DFT results

clean AlN(10-10), neutral B atom on Al's site, 1.23 nm² cell by r2SCAN+rVV10 → Bader charge of the B atom (in the top atomic layer) 2.22 e, Bader charge of the B atom (in the second atomic layer) 2.23 e, Bader charge of the B atom (in the third atomic layer) 2.18 e, Bader charge of the B atom (in the fourth atomic layer) 2.19 e, Bader charge of the B atom (in the sixth atomic layer) 2.18 e